Calculated properties

| Formula | Symmetry | System | Method | Result |
|---|---|---|---|---|
| Au3Ag3Sn2 | Pm | applied [001]–[010] shear of +1.5% | PET-OMat-S (machine-learned potential) | energy relative to the unstrained structure 0.044 meV atom⁻¹; stress in shear 0.048 GPa |
| cesium tetrachloropalladate(II) (Cs2PdCl4) | P4/mmm | constrained to the Tl2PdCl4 lattice | MACE-MPA-0 (machine-learned potential) | minimum optical phonon frequency ω_min at the Γ point (imaginary modes negative) 64.82 1/cm |
| wurtzite aluminum arsenide | P63mc | - | RPBE+D3 | stiffness matrix element C33 153.2 GPa; stiffness matrix element C44 31.56 GPa |
| ordered In0.25Ga0.75P | Cm | +3.6% (100) biaxial strain, out-of-plane dimension fixed | DFT-LDA | calculated bandgap 0.59 eV |
| YInAl2N4 | P4/mmm | - | PET-OMat-S+D3(BJ) (machine-learned potential) | minimum optical phonon frequency ω_min at the Γ point (imaginary modes negative) -235.6 1/cm |
| SnCO4 | P2 | - | GGA-PBEsol | minimum optical phonon frequency ω_min at the Γ point (imaginary modes negative) 31.96 1/cm |
| PbCaF4 | R-3m | - | r2SCAN meta-GGA | conduction-band effective mass 0.58 m_0 |
| TaMoSSe3 | P3m1 | - | rev-vdW-DF2 | density of states within about 0.2 eV of the Fermi energy 0.442 states/eV per atom |
| MgAl2O4 spinel | Fd-3m | -0.5% biaxial strain in the (001) plane | HSE06@PBE | calculated Eg^dir 7.117 eV |
| wurtzite Si0.5Ge0.5 | - | uniaxial [1-100] strain of +2% | PET-MAD-S 1.6 (machine-learned potential) | atomic volume 21.6 Å³ per atom |
| GaAl2As3 | P3m1 | - | GW (G0W0@PBE) | calculated bandgap 1.79 eV |
| CuAu-ordered In0.5Ga0.5P | - | +3% (001) biaxial strain, out-of-plane dimension fixed | GGA-PBE | mean NN distance 2.500 Å; shortest Ga nearest-neighbour distance 2.468 Å; longest center-to-vertex distance in the Ga coordination polyhedron 2.468 Å |
| HfZrSi2O8 | I-4m2 | - | MACE-MPA-0 (machine-learned potential) | modulus of rigidity (Hill average) 96.75 GPa; Young's modulus E in the Hill approximation 251.0 GPa; stiffness matrix element C11 367.4 GPa; stiffness matrix element C12 68.65 GPa; stiffness matrix element C13 140.3 GPa; stiffness matrix element C33 459.0 GPa |
| InGaSSe | P-6m2 | - | GW (G0W0@PBE) | calculated Eg^dir 1.377 eV |
| ScZrMo4 | F-43m | under 10 GPa pressure | GGA-PBEsol | density of states within about 0.2 eV of the Fermi energy 0.662 states/eV per atom |
| TiWN2 | Pmm2 | - | vdW-DF-cx | calculated bandgap 0.00 eV |